the aqueous cleavage of the Si-Cl bond of SiH3-Cl by OH⁻, 3 further explicit waters, etchant at 1 mol/L, direct path with no adduct
functional: ωB97M-V/SMD//B3LYP-D4
remark: this method missed its lab check; no saddle was found, so a constrained structure stands in for it
electronic energy of the transition state relative to the separated reactants (Si-O forms, Si-Cl breaks and H transfer): -17.1 kJ/mol

SiI2CH2CHCH2 adsorbed on Si-terminated NiSi2(111)
functional: optB88-vdW//rev-vdW-DF2
remark: the same calculation in rev-vdW-DF2 missed its lab check
formation energy relative to CH4(g), SiH4(g), HI(g) and H2(g): -0.44 eV

bare Cu(111), reaction Hf(NMe2)4 → C8H23HfN4* + H* (by C-H scission; Hf(NMe2)4 = tetrakis(dimethylamido)hafnium) at a full inhibitor layer of methanethiol (bound by MeSH → CH3S* + ½ H2; 6.1 per nm²), 1.48 nm² cell, gas at 10 Pa
functional: transition-state theory on optB88-vdW//r2SCAN+rVV10
remark: not checked against measurements; an unconfirmed saddle; other bonds change too; the inhibitors move aside, over an unknown barrier; with estimated vibrations
log10 of the reverse rate constant in s⁻¹ at 250 °C: 3.8

aqueous conversion of [Cu(C5H5N)(H2O)2]⁺ (distorted T-shaped, singlet, ligand bound by 1 ring N) to [Cu(C5H5N)(H2O)3]⁺ (tetrahedral, singlet, ligand bound by 1 ring N), balanced by liquid water; ligand, in any protonation state: pyridine
functional: r2SCAN-D4/SMD//B3LYP-D4 with no outer waters
remark: not checked against measurements
change in standard Gibbs free energy at 25 °C: 3.0 kJ mol⁻¹

zinc-blende Si0.5Ge0.5, vacancy-vacancy pair (V_Si–V_Ge), an ordered alloy, charge -3, spin 1/2, about C1 symmetry, nucleus: Si with 3 Ge at 2.48 to 2.60 Å and 1 Si at 2.80 Å, 4.29 Å from the atom with the most spin
functional: PBEsol on HSE06 geometries
remark: sensitive to the k-mesh; rough, as it's sensitive to the k-mesh; the isotropic part lacks core polarization
²⁹Si Fermi contact term: -0.56 MHz
²⁹Si anisotropic hyperfine parameter b (with A∥ = a + 2b): -0.76 MHz

wurtzite CdS [P63mc], F on S's site, with the pure elements as reservoirs
functional: r2SCAN+rVV10 with HSE06 band edges
remark: not checked against measurements
defect formation enthalpy with the Fermi energy at midgap: -1.69 eV
thermodynamically stable charge state at E_F = E_VBM + E_g/2: 1 e

one N atom replacing one O atom in a-InGaZnO4 cooled at a rate of 3 K ps⁻¹, O position, pre-defect bond distances (Å): 1.88 (Ga), 2.02 (Zn), 2.10 (Zn), 2.29 (In)
functional: r²SCAN
remark: a learned potential made the glass; not checked against measurements, and a related check on crystals missed; a single hole may be bound too weakly; one site in one model; includes a lasting rearrangement of the glass
E_CBM - E(0/+): 0.16 eV
E(0/+) - E_VBM: 1.31 eV

EtOH adsorbed on diamond(100)-(2×1), with one H on each dimer atom, non-dissociative adsorption, θ = 0.99 nm⁻²
functional: r2SCAN+rVV10
remark: not checked against measurements
adsorption energy, defined as E(adsorbate/surface) − E(surface) − E(free adsorbate): -0.28 eV

wurtzite aluminium nitride [#186], tungsten at the aluminum position, chemical potentials referenced to the elemental phases
functional: HSE
remark: a hybrid suits this metal reservoir poorly; not checked against measurements
defect formation enthalpy with the Fermi energy at midgap: 5.30 eV
thermodynamically stable charge state at E_F = E_VBM + E_g/2: 1 e
E_f(q = +3, E_F = E_VBM): -1.41 eV
E_f(q = +2, E_F = E_VBM): 0.25 eV
E_f(q = +1, E_F = E_VBM): 2.50 eV
E_f(q = 0, E_F = E_VBM): 6.57 eV

a-SiN:H with 20 at.% H (Si44N62H26 model), reaction Si-H + H2S → Si-SH + H2 of one molecule with one Si-H bond, one typical site, r(Si–H) = 1.47 Å, CN of attacked Si = 1 H + 3 N, CN of leaving H = 1 Si
functional: r2SCAN+rVV10
remark: the glass is a bond-switching model
computed supercell bandgap at the Γ point prior to insertion of the molecule: 3.98 eV
computed Γ-point band gap of the supercell in the pre-reaction complex: 4.04 eV
computed HOMO–LUMO gap of the product cell at Γ: 4.04 eV

Σ3 [1-10] (110)/(114) ATGB in rocksalt HfN
functional: RPBE
remark: not checked against measurements; a lower structure may exist; the cut leaves faces that lie above the crystal's plain ones
interfacial work of separation: 3.37 J m-2

amorphous In2O3, O atom (bonded to 4 In at 2.06 to 2.52 Å), defect-free, quenched sample 4
functional: r2SCAN with semicore states
remark: such values missed their lab check; a learned potential made the glass; the sign means little, as η is near 1
C_Q(¹⁷O): 3.37 MHz

gaseous NbFCl4⁻, doublet, anion of: tetrachlorofluoroniobium
functional: ωB97X-D3(BJ)
largest ∠Cl–Nb–F: 123 degrees

[Zn(C5H7O2)(OH)(H2O)3](aq), octahedral, singlet, ligand bound by 2 carbonyl O; ligand, in any protonation state: acetylacetonate
functional: ωB97M-V/SMD//B3LYP-D4 with no outer waters
intrinsic atomic orbital (IAO) charge of the Zn atom: 1.54 e
intrinsic atomic orbital charge on the acetylacetonate ligand: -0.82 e
average IAO charge per water ligand: 0.04 e
intrinsic atomic orbital (IAO) charge of the hydroxo ligand: -0.85 e
highest IAO charge on any H atom: 0.424 e

*SiH2Cl2 → *SiH2Cl + *Cl over Mo(111)
functional: harmonic transition-state theory on r2SCAN+rVV10//rev-vdW-DF2
remark: the same calculation in rev-vdW-DF2 missed its lab check on barriers; it probably has a faster way to split
log10(k_f/s⁻¹) at 200 °C: 12.0
log10(k_f/s⁻¹) at 300 °C: 12.1
log10(k_f/s⁻¹) at 400 °C: 12.2
log10 of the reverse rate constant in s⁻¹ at 300 °C, per site at unit coverages: -9.5
log10 γ at 300 °C, γ = reaction probability per gas-surface collision: 0.0

zincite (zinc monoxide), phosphorus at the oxygen position, net charge -1 per defect, number density 1 x 10^20/cm^3, scattering by free charge carriers excluded
functional: r2SCAN + T-matrix and Boltzmann transport
remark: this method missed its lab check on dopants that give free carriers; the defect's scattering is probably a little low; the change in the bonds probably reaches beyond the atoms calculated
average phonon-defect relaxation rate 1/τ at 1.5 THz, force-constant change only: 3.6 ns⁻¹
average phonon-defect relaxation rate 1/τ at 2 THz, force-constant change only: 18 ns⁻¹
average phonon-defect relaxation rate 1/τ at 3 THz, force-constant change only: 47 ns⁻¹
average phonon-defect relaxation rate 1/τ at 4 THz, force-constant change only: 46 ns⁻¹